We ran r2SCAN+U on LaTiO3 in R-3c and found that its energy of formation is -3.56 eV/atom.